{"formula": "Sc3TiNi2", "sg": "Fd-3m", "xc": "r2SCAN", "net magnetization [Bohr magnetons per atom]": 0.00}
{"formula": "Pb₂OF₂", "sg": "P4₂/nmc, No. 137", "xc": "PBE", "net magnetization [Bohr magnetons per atom]": 0.00}
{"formula": "EuTiTaO₆", "sg": "Cm, No. 8", "xc": "r2SCAN", "remark": "the magnetic order is undecided", "net magnetization [Bohr magnetons per atom]": 0.67}
{"formula": "K₂Ag₄O₃", "sg": "Imma, No. 74", "xc": "r2SCAN", "net magnetization [Bohr magnetons per atom]": 0.00}
{"formula": "RbBa2IO6", "sg": "Fm-3m", "xc": "r2SCAN", "net magnetization [Bohr magnetons per atom]": 0.00}
{"formula": "Ag₂PdCl₆", "sg": "R3̄, No. 148", "xc": "r2SCAN+rVV10", "net magnetization [Bohr magnetons per atom]": 0.00}
{"formula": "Mn2NiPdAs2", "sg": "P4/nmm", "xc": "r2SCAN", "net magnetization [Bohr magnetons per atom]": 1.35}
{"formula": "Hf₂Ti₂Cu₃", "sg": "P6/mmm, No. 191", "xc": "r2SCAN", "remark": "the magnetic order is undecided", "net magnetization [Bohr magnetons per atom]": 0.00}
{"formula": "InHfTaO₆", "sg": "P1̄, No. 2", "xc": "PBE", "net magnetization [Bohr magnetons per atom]": 0.00}
{"formula": "FeCoRuP", "sg": "P4/nmm, No. 129", "xc": "r2SCAN", "remark": "the magnetic order is undecided", "net magnetization [Bohr magnetons per atom]": 0.00}
{"formula": "MgGa₂O(BO₃)₂", "sg": "C2, No. 5", "xc": "HSE06", "net magnetization [Bohr magnetons per atom]": 0.00}
{"formula": "Bi₂Ge₂TeSe₄", "sg": "P3̄m1, No. 164", "xc": "r2SCAN+D4", "net magnetization [Bohr magnetons per atom]": 0.00}
{"formula": "CsMgAuS2", "sg": "Cmme", "xc": "r2SCAN", "net magnetization [Bohr magnetons per atom]": 0.00}
{"formula": "Zr₅FeSn₃", "sg": "P6₃/mcm, No. 193", "xc": "r2SCAN", "net magnetization [Bohr magnetons per atom]": 0.13}
{"formula": "LaRh₃B", "sg": "Pm3̄m, No. 221", "xc": "PBE", "net magnetization [Bohr magnetons per atom]": 0.00}
{"formula": "NbFe4Al5", "sg": "Amm2", "xc": "PBEsol", "net magnetization [Bohr magnetons per atom]": 0.00}